## hydrogen adatom on palladium (111)
GGA-PBEsol results
remark: not checked against measurements
adsorption energy relative to the free atom (negative = bound): -3.157 eV

## aqueous reaction S(O)2(OH)(OOH) + H14Si9 (SMILES [SiH2]1[SiH]2[SiH2][SiH]3[SiH2][SiH]1[SiH2][SiH]3[SiH2]2) → H2SO4 + H14OSi9 (SMILES O[Si]12[SiH2][SiH]3[SiH2][SiH]([SiH2][SiH]1[SiH2]3)[SiH2]2), 1 M undissociated species in pure water, implicit solvent only
DLPNO-CCSD(T)/CBS//B3LYP-D4 plus ωB97M-V/SMD solvation results
remark: checked against only a few measurements
ΔG at 25 °C: -424.2 kJ mol⁻¹

## bare Ru(0001), band of the Si-C stretch of CH3 bonded to Si (one mode per cell) at the reacting site before the step Cl* + SiMe3* → SiMe3Cl (earlier: SiMe3Cl dissociates at its bond to Cl), 1.0 nm² cell
rev-vdW-DF2 results
remark: such values missed their lab check in r2SCAN+rVV10
wave number (harmonic): 649 cm-1

## Ru-Al compound Ru2Al3 in No. 139, vacancy-assisted Ir migration, substituting for Ru, as a complex with a vacant Ru site
r2SCAN meta-GGA results
remark: this method missed its lab check
Q at fixed vacancy concentration: 3.47 eV

## amorphous InGaZnO4 with 6.9 OH groups/nm², F atom (in a molecule with no bond to the surface; bonded to Cl) of intact adsorbed ClF3, coverage 0.86 × 10¹⁴ cm⁻²
HSE06 ΔSCF on r2SCAN+rVV10 geometries results
remark: its lab check passed, but had no case like this; one small patch, and a learned potential made the glass; the surface is metastable, as it has a lower form; at best metastable, as a reacted form is lower; less sure, as electrons probably drifted into a level that the hole pulls down
F 1s BE (vs. E_vac of the adsorbate-free surface, one-point calibration to experiment): 689.84 eV

## wurtzite zinc(II) oxide, N on the O site next to Na on the Zn site (NO–NaZn), charge -1, spin 1/2, about C3v symmetry, nucleus: O with 3 Zn at 1.91 to 1.92 Å and 1 Na at 2.17 Å, 3.6 Å from the atom with the most spin, mean of 3 alike
r2SCAN on HSE06 geometries results
remark: in a test radical the isotropic part was over 25% off the all-electron value
¹⁷O A_iso: -0.52 MHz
axial component of the ¹⁷O hyperfine tensor, (A∥ − A_iso)/2: -0.94 MHz

## Pca2₁ ZrO2 with 12.5% Ti on the cation sites, on a (001) polar-phase template at -2% epitaxial strain, in its own energetically favored orientation, one Zr28Ti4O64 quasirandom configuration
GGA-PBEsol results
remark: not checked against measurements
shortest lattice parameter of the pseudocubic cell: 4.907 Å
intermediate pseudocubic lattice parameter: 5.136 Å
pseudocubic long-axis length: 5.260 Å

## a Si dangling bond (backed by two O and one Si) with added Br near the interface of SiO2 on Si(110), 1.4 Å into the amorphous SiO2 from interface 1
HSE06 hybrid DFT results
remark: one site in one model; the site was built around H, so may be tight; a lower structure may be missing; not checked against measurements
energy gain on capture of a free Br atom (positive if bound) without change of the charge state 0: 3.15 eV
Eb vs. free Br atom (EF = EV of Si, positive if bound): 2.53 eV
energy gained on binding a free bromine atom when the Fermi level lies at silicon mid-gap: 3.09 eV
dissociation energy to release a free Br atom with the Fermi level at the CBM of Si (positive if bound): 3.15 eV

## one H atom on free-standing 1H-MoS2 monolayer containing one O_S substitution in the upper S sublayer
HSE06-D3(BJ) on r2SCAN+rVV10 geometries results
remark: r2SCAN+rVV10 missed the one such barrier measured; the atom probably desorbs more easily than it passes; partly strain, at r2SCAN+rVV10's lattice constant
barrier for passage through the layer for an atom arriving from above, measured from where it lands: 1.67 eV
ΔE‡ for passage from below, landing-site reference: 0.97 eV

## amorphous Ga2O3 (a-Ga2O3), O atom (bonded to 3 Ga at 1.88 to 1.94 Å) (the higher in coupling of 2 such), defect-free quenched configuration #7
HSE06 on r2SCAN geometries results
remark: such values missed their lab check; a learned potential made the glass
¹⁷O C_Q: 6.96 MHz

## individual Al adatom at the Au(111) B-step with triangular microfacets
transition-state theory on PBEsol with r2SCAN+rVV10's prefactor results
remark: the same calculation in r2SCAN+rVV10 missed its lab check on barriers; the adatom is metastable, as it's lower once it enters or rearranges the surface; only a scale, as the barrier is under 3 kT
terrace diffusion hop rate per path at 250 °C: 3e+11 s⁻¹
terrace diffusion hop rate per path at 400 °C: 5.2e+11 s⁻¹

## reaction C2* → 2 C* on Al/Co-terminated CoAl(110) precovered with 14.3 Al per nm², surface cell area 0.91 nm²
harmonic transition-state theory on rev-vdW-DF2 results
remark: this method missed its lab check on clean surfaces' barriers; the surface itself rearranges; the barrier may be too high, as the path starts above the reactants' lowest state
log10(k_rev/s⁻¹) at 300 °C, per site at unit coverages: -1.8

## pristine Mo(110), band of the rock of CH2 bonded to C and Ru (mixed with the rock of CH3 bonded to C; C-C stretch of CH3 bonded to C; the higher in wavenumber of 2 such; one mode per cell) at the reacting site after the step Ru(dmbd)(CO)3 → Ru(dmbd)(CO)2* + CO* (dmbd = 2,3-dimethylbutadiene), cell area 1.1 nm²
r2SCAN+rVV10 results
remark: such values missed their lab check in r2SCAN+rVV10; the product may have lower forms
wave number (harmonic): 1202 cm-1

## zinc-blende GaAs in F-43m, Hf on Ga's site, charge 0, spin 1/2, about D2 symmetry, nucleus: Ga with 4 As at 2.44 to 2.46 Å, 4.07 Å from the atom with the most spin, mean of 4 alike
HSE06 hybrid DFT results
net unpaired spin inside the atomic Voronoi polyhedron: 0.021 electrons
s contribution to the site's PAW-sphere spin magnetisation: 0.013 electrons
p contribution to the site's PAW-sphere spin magnetisation: 0.009 electrons

## formation of cyclo[C(CHC)CH(O)CHCHCH]* and H* from cyclo[C(CHCH)CH(O)CHCHCH]* on the Rh(100) facet
optB88-vdW//rev-vdW-DF2 results
remark: the same calculation in rev-vdW-DF2 missed its lab check
Ea from the adsorbed reactant: 0.70 eV

## bare tetragonal SrTiO3(001), TiO2-ended, ordered monolayer of the alcohol C18H38O (R-OH → RO* + H*, R = octadecyl, H* on a surface anion), 4.95 molecules/nm², 3 per cell
rev-vdW-DF2 results
remark: not checked against measurements; protons moved, so the layer isn't quite the equation's product
ΔE_rxn per molecule (vs uncoated surface + gas, negative if favourable): -2.80 eV
reaction energy per unit area relative to the uncoated surface and gas-phase molecules (negative = favorable): -13.8 eV/nm²

## Ga7AlAs8 (gallium aluminum arsenide) in No. 216, Fe interstitial (Fe_i), alloy with an ordered atomic arrangement
r2SCAN with HSE06 band edges results
remark: a lower state may be missing; spin-orbit coupling matters here, and is left out; less sure for a partly filled d or f shell; a charge may not be stable
(+2/+1) defect level above the top of the valence band: 0.12 eV
(+2/+1) defect level below the bottom of the conduction band: 1.37 eV

## Al3Zr (zirconium trialuminide) in No. 139, freestanding [110]-oriented nanowire, 1.36 nm in diameter,, D0₂₃-type, 48 atoms per period along the axis, Al36Zr12
r2SCAN meta-GGA results
remark: magnetic here, unlike the bulk, perhaps spuriously; functionals differ widely on its moments; its moments gain little, and may vanish with more k-points
N(EF): 0.443 states/(eV atom)

## amorphous TiSi2O6, reaction Si-O + NH3 → Si-NH2 + H-O of one molecule with one Si-O bond, mean over 3 typical bonds
PBE0-D3(BJ) on r2SCAN+rVV10 geometries results
remark: barely checked against measurements; a learned potential made the glass; probably about 0.2 eV too low, to judge by coupled cluster on molecules; the search is unsure in glasses with a metal; at some sites the attacked bond doesn't fully break; includes the molecule's move from another atom, where it may react more easily
barrier to reaction from the molecule's energetically most favourable state beside the bond: 2.48 eV

## organosilicate glass (SiCOH) with CH2 as a quarter of its bridges (modelled as Si32C16O48H32), reaction Si-C + CH3OH → Si-OCH3 + H-C of one molecule with one Si-C bond, at one 1.86 Å bond picked for a low transition state, with the attacked Si bonded to 3 O and 1 C, and the leaving C to 2 H and 2 Si at angles of 108°, 111° and 114° to the bond
r2SCAN on r2SCAN+rVV10 geometries results
remark: the same calculation in r2SCAN+rVV10 missed its lab check on reaction energies; the glass is a bond-switching model
E(product) − E(empty glass) − E(free molecule): -0.52 eV

## gas-phase abstraction reaction of IrCl(CO)3 with CH3 to give Ir(CO)3 and CH3Cl
transition-state theory with Eckart tunneling on CCSD(T)//ωB97X-D3(BJ) results
remark: not checked against measurements; strong spin-orbit coupling is left out; its basis overbinds saddles with such heavy atoms, so the barrier is probably too low
log₁₀ of the rate coefficient in cm³ molecule⁻¹ s⁻¹ at 100 °C in the high-pressure limit: -23.9
log₁₀ of the rate coefficient in cm³ molecule⁻¹ s⁻¹ at 200 °C in the high-pressure limit: -21.5
log₁₀ of the rate coefficient in cm³ molecule⁻¹ s⁻¹ at 300 °C in the high-pressure limit: -19.9
log₁₀ of the rate coefficient in cm³ molecule⁻¹ s⁻¹ at 400 °C in the high-pressure limit: -18.7

## thermal ALD of Cu on Cu(111) from [Cu(iPr-amd)]2, then H2O, doses: 10 Pa for 2 s then 100 Pa for 10 s, with 5 s purges, iPr-amd: N,N'-diisopropylacetamidinate
a mean-field microkinetic model on optB88-vdW//rev-vdW-DF2 (worse than guessing on published processes) results
remark: this model missed its lab check; the precursor already loosens a ligand as it lands; the model has no sink for the precursor's carbon, so any that stays limits growth; unlimited, CVD-like growth from an endless supply of gas
net Cu GPC at 100 °C: 13 atoms/nm²
net Cu GPC at 200 °C: 440 atoms/nm²
net Cu GPC at 300 °C: 8400 atoms/nm²

## SiH3Cl adsorbed on Si-terminated NbSi2(10-12) precovered with 7.8 CH3O per nm², 1.53 nm² cell
optB88-vdW//rev-vdW-DF2 results
remark: the same calculation in rev-vdW-DF2 missed its lab check on clean surfaces; the surface itself rearranges; an adsorbed state may be short-lived; it may split as it lands
adsorption energy ΔE_ads (exothermic negative): -0.33 eV

## reaction Ti(CH3)2Cp2(g) + SiCl4(g) → TiSi(s) + 6 C2H2(g) + 4 HCl(g)
optB88-vdW//rev-vdW-DF2 results
remark: this method missed its lab check, putting depositions too far uphill
electronic energy change of the reaction, ΔE: 16.97 eV
Gibbs free energy change at 200 °C for gaseous reactants and products each at 1 bar: 10.09 eV
Gibbs free energy change at 300 °C for gaseous reactants and products each at 1 bar: 8.84 eV
Gibbs free energy change at 400 °C for gaseous reactants and products each at 1 bar: 7.58 eV

## m-hafnium dioxide, N on the O site next to Zr on the Hf site (NO–ZrHf), charge 0, spin 1/2, on the O site with 3 Hf at a mean 2.08 Å, about C1 symmetry, nucleus: Zr with 6 O at 2.04 to 2.25 Å and 1 N at 2.19 Å, part of the defect, 2.19 Å from the atom with the most spin
PBEsol on HSE06 geometries results
remark: this charge is never the stable one
quadrupolar coupling constant of ⁹¹Zr: -29.8 MHz
net unpaired spin inside the atomic Voronoi polyhedron: -0.006 electrons

## nickel on the Al sublattice at the Σ5 (310)[001] symmetric tilt grain boundary in L1₂-ordered Al3Sc, 1.89 at/nm² of solute
r2SCAN meta-GGA results
minimum Ni-Al distance: 2.41 Å
solute-induced expansion normal to the boundary (relative to the clean boundary): -0.14 Å

## CF2C(O)CC(CF3)O adsorbed on Al/Cu-terminated θ-CuAl2(101)
r2SCAN+rVV10//rev-vdW-DF2 results
remark: the same calculation in rev-vdW-DF2 missed its lab check
ΔE_form (ref. H2O(g), CH4(g), HF(g), H2(g)): 9.07 eV

## amorphous multicomponent oxide with In, Ga and Zn cations in a mole ratio of 2:1:1, O atom (bonded to 1 In and 2 Ga; 3.80 Å from the defect) at an O vacancy with one H 3.7 Å away (charge -1; as H on metal; the missing O was bonded to 1 In, 1 Ga and 1 Zn; the metals nearest to the vacant site are In at 2.2 Å, In at 2.6 Å, Ga at 3.3 Å, Zn at 3.6 Å and Ga at 3.8 Å)
HSE06 on r2SCAN geometries results
remark: such values missed their lab check; a learned potential made the glass; it may ionize in a larger cell; metals trap two of the electrons, and in HSE06 such forms are almost never as stable as charge +1; includes a lasting rearrangement of the glass
¹⁷O C_Q: 6.05 MHz

## diamond-cubic germanium in No. 227, substitutional S next to a F interstitial (S_Ge–F_i), μ_tot(q = 0) = 1 μB, μ_tot(q = -1) = 0 μB
HSE06 hybrid DFT results
remark: one charge is never the lowest (negative U); it has rearranged away from the named sites; such values missed their lab check
reorganization energy in charge state 0, from the optimized geometry of charge state -1: 0.47 eV

## atomic N adsorbed on a free monolayer of MoSe2, coverage 0.66 per nm²
r2SCAN+rVV10 results
remark: at best metastable, as a reacted form is lower in r2SCAN+rVV10
E_def,surf: 0.66 eV
adsorbate-surface interaction energy E_int at the adsorbed geometry: -2.54 eV
non-local van der Waals contribution to the adsorption energy: -0.15 eV
zero-point vibrational energy difference upon adsorption: 0.11 eV
maximum adsorbate vibrational wavenumber (harmonic approximation): 712 cm-1

## reaction in which OH⁻ cleaves the B–O bond of the borosilicate glass model fragment B(OH)2-OSi(OH)3 in an aqueous medium, 1 additional explicit water molecule(s), etchant 1 mol/L, associative pathway
LC-ωPBE-D3(BJ)/SMD//B3LYP-D4 results
remark: this method missed its lab check; with so few waters the barrier may be far off
effective activation Gibbs energy at 25 °C (maximum rise above the lowest preceding minimum, reactants included): 53.9 kJ mol⁻¹
lg(k/s⁻¹) per bond from Eyring theory at 25 °C and c(etchant) = 1 mol/L: 3.3

## amorphous multicomponent oxide with In, Ga and Zn cations in a mole ratio of 1:3:2, O atom (bonded to 2 In and 2 Zn; 2.96 Å from the defect) at an O vacancy (charge 0; the missing O was bonded to 1 In and 2 Ga; nearest metals Ga at 1.6 Å, Ga at 1.8 Å, In at 2.5 Å, Ga at 3.0 Å and Zn at 3.2 Å)
r2SCAN meta-GGA results
remark: not checked against measurements; a learned potential made the glass; with the core hole its sign may differ
initial-state O 1s core-level shift (CLS) from the mean O binding energy in the defect-free film: -0.09 eV
defect-induced initial-state shift in the O 1s binding energy of the same atom: 0.43 eV